1. NiIr3 (I4/mmm): DFT (r2SCAN) formation energy from the elements 0.01 eV per atom
2. Mg₆RhIn₂ (P-62m): DFT (r2SCAN) formation energy from the elements -0.26 eV per atom
3. C₆H₆ClN (P2₁/c): r2SCAN+rVV10 formation energy from the elements -0.07 eV per atom
4. Co₄PtIn₅ (P4/mmm): DFT (r2SCAN) formation energy from the elements 0.05 eV per atom
5. TlIn2UTe4 (P2/m): r2SCAN+rVV10 formation energy from the elements -0.55 eV per atom
6. Ta₄NbIn (C2/m): DFT (r2SCAN) formation energy from the elements 0.02 eV per atom
7. Na₂LiSrBr₅ (Cmc2₁): r2SCAN+rVV10 formation energy from the elements -1.92 eV per atom
8. Nb₃Te₂Se₄ (P3m1): r2SCAN+rVV10 formation energy from the elements -0.82 eV per atom
9. Sr₆PdAu (R-3): DFT (r2SCAN) formation energy from the elements -0.40 eV per atom
10. Y2AlSi (Pmc21): DFT (r2SCAN) formation energy from the elements -0.73 eV per atom
11. LaCrN₂H (P4/mmm): DFT (r2SCAN) formation energy from the elements -0.95 eV per atom
12. CsHgSbCl₆ (P312): r2SCAN+rVV10 formation energy from the elements -1.26 eV per atom